With r²SCAN+rVV10, we obtain for H2O adsorbed on a full inhibitor layer of aniline (bound by aniline → C6H6N* + ½ H2; 4.5 per nm²) on clean TiN (100) facet (in-plane cell area 1.78 nm²) a shortest distance from the molecule's O to the surface's Ti of 2.11 Å, a shortest distance from the molecule's H to the surface's N of 1.73 Å, an elongation of the molecule's most stretched O-H bond on adsorption of 4 % and a net Bader charge of the adsorbed molecule of -0.02 e.